Calculated properties

Crystal & Symmetry & System & Theory & Remark & Isotropic part of the ⁸⁹Y hyperfine tensor [MHz] & Axial component b of the ⁸⁹Y hyperfine tensor (where A∥ = a + 2b) [MHz] \\
\hline
cubic Y$_2$O$_3$ & - & Hf$_{\mathrm{Y}}$, charge 0, spin 1/2, on the Y site with 6 O at a mean 2.28 Å, about C1 symmetry, nucleus: Y with 6 O at 2.24 to 2.38 Å, 3.82 Å from the atom with the most spin & PBEsol on HSE06 geometries & hardly checked against measurements for such a metal; the orbital term is left out, and may be large; the isotropic part lacks core polarization & -31.5 & -2.87 \\
ordered Hf$_{0.5}$Zr$_{0.5}$O$_2$ & No. 7 & Y$_{\mathrm{Zr}}$–Y$_{\mathrm{Zr}}$ pair, polar orthorhombic phase, Hf and Zr in alternate (001) planes, charge -1, spin 1/2, about C1 symmetry, nucleus: Y with 8 O at 2.15 to 3.05 Å, part of the defect, 2.4 Å from the atom with the most spin & HSE06 & this charge is never the stable one; the isotropic part lacks core polarization & 1.18 & -0.59 \\